We ran r2SCAN on HSE06 geometries on a Pt atom occupying a Si lattice site (PtSi) in β-Si3N4 (charge +1, spin 1/2, about Cs symmetry, nucleus: N with 2 Si at 1.76 Å and 1 Pt at 2.00 Å, 2.0 Å from the atom with the most spin) (remark: in a test radical the isotropic part was over 25% off the all-electron value) and found that its isotropic hyperfine parameter A_iso of ¹⁴N is 5.29 MHz and its ¹⁴N anisotropic hyperfine constant b (A∥ = a + 2b) is 5.81 MHz.